gallium(III) nitride, Ti_i, charge +2, spin 1, about C3v symmetry, nucleus: Ga with 4 N at 1.93 to 2.00 Å, 3.94 Å from the atom with the most spin, mean of 3 alike | PBEsol on HSE06 geometries | ⁶⁹Ga quadrupole coupling constant: 15.1 MHz | Voronoi spin population of the atom: 0.002 electrons